Formula	Space group	Case	Functional	Remark	Theoretical max. energy gap near EF [eV]	Theoretical electronic gap between occupied and empty levels [eV]
potassium hexafluoropalladate(IV)	P3̄m1, #164	substitutional copper impurity at the palladium site, 1/6 substitution	r2SCAN meta-GGA	doubtful: the run may have ended in a false, metastable or unconverged electronic or spin state	1.318	0.000